DFT-r2SCAN run on Ni3Si (space group Pm-3m), V_Ni–S complex, 11 Ni and 1 Si around S, with one Si hop giving V_Si + Si_Ni finished: minimum S-Ni distance = 2.22 Å, minimum S-Si distance = 2.81 Å, d(S–V_Si) with the vacancy at the nearest ideal Si site = 0.33 Å